SC16 gallium monoarsenide, Ga-site Ir (Ir_Ga), 1 in 16 / LAK / calculated widest gap near the Fermi level: 0.440 eV / calculated gap between filled and empty levels: 0.000 eV; vs measured: undoped GaAs (cubic, F-43m): band gap = 1.42 eV (direct)
PbCdSnTe3 in Imm2 / r2SCAN+SOC / density of states within about 0.2 eV of the Fermi level: 0.107 states/eV per atom
KGeVCl₆ in P312, neutral K interstitial (Kᵢ), 27-atom cell, from the pure elements / r2SCAN meta-GGA / formation energy: -2.8 eV
Ge6SSeTe4 in P3m1 / DFT-LDA / formation energy: -0.1 eV/atom
BaPb₂SrO₄ (barium lead strontium oxide) in Cmmm / DFT-LDA (remark: doubtful: the gap is so narrow that the bands may be inverted) / hole mass (harmonic mean over directions): 0.092 m_e
NbBSe in R3̄m, ultrathin sheet, 1 layer / PBEsol+DMFT / calculated band gap: 0.0 eV
Ru-Pt compound Ru₅Pt₂ in Immm, (010) facet, 7.6 Å film / GGA-PBEsol / surface energy: 3.1 J/m2
Ir3Rh in Pm-3m, (111) surface, 17.6 Å film / HSE06 hybrid DFT (remark: doubtful: it includes the strain energy of another functional's geometry) / surface energy: 2.7 J/m2
SnSi4C in P3m1, O substituting for C, 1 in 4 / r2SCAN meta-GGA / lattice constant a: 3.788 Å / lattice constant c: 9.211 Å / mean distance from the doped site to its nearest neighbour: 1.707 Å / change in volume per atom: 1.235 %
SrPtWO₆ (strontium platinum tungsten oxide) in P312, (112̄0) facet, 10.5 Å film / DFT-LDA (remark: doubtful: it includes the strain energy of another functional's geometry) / surface energy: 1.3 J/m2
YScIn₂N₄ (yttrium scandium indium nitride) in P2₁/m, (010) facet, 5.0 Å film / HISS / calculated band gap: 1.9 eV
Ta-Nb-Cr-Ru compound TaNbCrRu in P4mm, (110) facet, 8.7 Å film / GGA-PBEsol / density of states within about 0.2 eV of the Fermi level: 1.063 states/eV per atom